glassy InGaZnO₄, O atom (bonded to 2 Ga and 1 Zn; 2.92 Å from the defect) at interstitial H (charge -1; as H on metal; nearest metals Zn at 1.6 Å, In at 2.0 Å, Zn at 2.5 Å, Zn at 2.5 Å and Ga at 3.0 Å) by r2SCAN (remark: not checked against measurements; a learned potential made the glass; usually not the lowest form at this charge; without the cell's charged background, about 0.2 eV higher per unit of positive charge; with the core hole its sign may differ) → ΔEB(O 1s, initial state) with respect to the pristine-film O average -0.02 eV, initial-state chemical shift of the O 1s XPS binding energy from the same atom's defect-free value 0.04 eV